First-principles data

crystal & space group & case & method & remark & result \\
\hline
orthorhombic IrW$_{3}$O$_{8}$ & Immm & - & TM & - & ΔE$_{f}$ -1.57 eV per atom \\
TaGe & P213 & - & HSE & - & electronic DOS in a window of about ±0.2 eV centered on the Fermi energy 0.271 states/eV per atom \\
ScGa2N3 & Imm2 & - & GGA-PBEsol & - & V/N 12.3 Å3/atom \\
Ti3C & Immm & - & r²SCAN+rVV10 & - & electronic DOS in a window of about ±0.2 eV centered on the Fermi energy 0.864 states/eV per atom; Fermi-surface average of v$_{F}$ 2.519 10⁵ m/s \\
trigonal CaMg$_{5}$As$_{4}$ & P$\bar{3}$m1 & (10$\bar{1}$0) biaxial strain, ε = -3% & r²SCAN & - & calculated electronic band gap 1.26 eV \\
orthorhombic Ti$_{3}$Co & Immm & applied [100]–[001] shear of +1.5% & CHGNet 0.3.0 (machine-learned potential) & - & minimum optical phonon frequency ω$_{min}$ at the Γ point (imaginary modes negative) -36.79 cm^-1 \\
GaAl5 & P-6m2 & - & r²SCAN & - & V/N 16.2 Å3/atom \\
BaB2SiTe6 & P1 & - & HSE & - & calculated lowest direct bandgap 2.221 eV \\
monoclinic Ta2MoCO2 & Pm, monoclinic & with the lattice vectors of Ta2MoCN2 & r²SCAN & - & electronic DOS in a window of about ±0.2 eV centered on the Fermi energy 0.570 states/eV per atom; direction-averaged Drude plasma frequency 3.113 eV; orientation-averaged ρλ product 14.65 10⁻¹⁶ Ω m² \\
cubic TiMn$_{2}$Ga & Fm$\bar{3}$m & - & r²SCAN+rVV10 & doubtful & electronic DOS in a window of about ±0.2 eV centered on the Fermi energy 0.722 states/eV per atom; Fermi-surface average of v$_{F}$ 4.090 10⁵ m/s; spin polarization near E$_{F}$ -24.75 %; highest spin moment of any atom 3.184 μB \\
Rb2PbCd2Se4 & C2/m & - & PET-MAD-S 1.6 (machine-learned potential) & without LO-TO splitting & highest Γ-point phonon frequency 197 cm^-1 \\
tetragonal SrMgAgSn$_{2}$ & I$\bar{4}$m2 & uniaxially strained by -3% along [001] & GGA-PBEsol & - & minimum optical phonon frequency ω$_{min}$ at the Γ point (imaginary modes negative) 28.63 cm^-1 \\